When TaMoTiO6 [P-31c] (+3% uniaxial strain parallel to [11-20]) is calculated with HSE, the computed energy gap is 1.7 eV.
When C12H10Cl2ZnN2O4 [P-1] (-1.5% uniaxial strain along [100]) is calculated with rVV10 (remark: doubtful: the cell isn't fully relaxed), the computed minimum vertical band gap is 2.401 eV.
We ran GGA-PBEsol on Zn2Pb2Se3Te [P3m1] and found that its electron effective mass m* is 0.55 mₑ.
We ran r²SCAN on Ni2Pd3PtSi3 [Amm2] and found that its formation enthalpy is -0.7 eV atom⁻¹.